DFT results

tetragonal Ga$_3$P$_2$Bi (I-4m2); GGA-PBE; volume per atom: 24.6 Å^3/atom